crystal	symmetry	case	theory	theoretical lowest direct band-gap energy E_dir [eV]	measured
KNaCu2Te2	P-3m1	(11-20) surface, 4.4 Å film	HISS	3.167	-
HfPtSe6Sn	Cm	-	r²SCAN+D3(BJ)-ATM	1.284	-
copper indium disulfide(1 0 0) slab	Pnma	d_slab = 12.8 Å	HSE03+SOC	1.633	bulk CuInS2 (chalcopyrite, I-42d): band gap 1.55 eV (direct)
Hf2NiPtSi2(11-20) slab	R3m	d_slab = 10.4 Å	DFT-HSE06	0.363	-